Calculated properties

HSE06 run on YAuTe2 [R-3m, No. 166] finished: heat of formation = -1.0 eV/atom
LDA run on NaLiSn2I6 [R3, No. 146] (remark: doubtful: it includes the strain energy of another functional's geometry) finished: heat of formation = -1.1 eV/atom
RPA@r2SCAN run on KLi2BN2 [I4/mmm, No. 139] finished: heat of formation = -0.8 eV/atom
MACE-MPA-0 (machine-learned potential) run on Al5N2P2As [R3m, No. 160] finished: heat of formation = -0.6 eV/atom
r2SCAN run on Cs3AuO [Pm-3m] finished: heat of formation = -0.8 eV/atom
vdW-DF-C09 run on ScGa2N3 [Imm2] finished: heat of formation = -1.2 eV/atom
PET-OMAD-S+D3(BJ) (machine-learned potential) run on Cd3ZnTe4 [Pm, No. 6] finished: heat of formation = -0.3 eV/atom
rev-vdW-DF2 run on SnSTe [R-3m, No. 166] (remark: doubtful: it includes the strain energy of another functional's geometry) finished: heat of formation = -0.2 eV/atom